Computed values

| Formula | Symmetry | Method | Result | observed |
|---|---|---|---|---|
| scandium aluminate | R3m | r2SCAN meta-GGA | optical permittivity ε$_{opt}$ 3.76; frequency of the lowest Γ-point optical mode 212 cm^-1; highest Γ-point phonon frequency including LO–TO splitting 797 cm^-1 | - |
| potassium niobate | R$\bar{3}$ | HSE06 hybrid DFT | optical permittivity ε$_{opt}$ 3.38; frequency of the lowest Γ-point optical mode 119 cm^-1; highest Γ-point phonon frequency including LO–TO splitting 821 cm^-1 | KNbO3 (Amm2): electronic permittivity 4.69 |
| Hg2SO4 | P2/c | r2SCAN meta-GGA | optical permittivity ε$_{opt}$ 3.82 | - |
| BiCdO2I | Cmcm | r2SCAN meta-GGA | optical permittivity ε$_{opt}$ 5.92 | - |
| TlCuZrS3 | Cmcm | r2SCAN meta-GGA | optical permittivity ε$_{opt}$ 9.36; min. optical phonon freq. 30 cm^-1; highest Γ-point phonon frequency including LO–TO splitting 341 cm^-1; vibrational frequency of copper moving in phase with its own copies 145 cm^-1 | - |
| CsBiRe$_{2}$O$_{9}$ | P$\bar{1}$ | r2SCAN meta-GGA | optical permittivity ε$_{opt}$ 3.15; frequency of the lowest Γ-point optical mode 28 cm^-1; highest Γ-point phonon frequency including LO–TO splitting 1006 cm^-1 | - |
| thallium tetrafluoroaluminate | Cmcm | HSE06 hybrid DFT | optical permittivity ε$_{opt}$ 2.47; frequency of the lowest Γ-point optical mode 32 cm^-1; highest Γ-point phonon frequency including LO–TO splitting 756 cm^-1 | - |
| Rb$_{7}$NbAs$_{4}$ | Pmn2$_{1}$ | r2SCAN meta-GGA | optical permittivity ε$_{opt}$ 5.41 | - |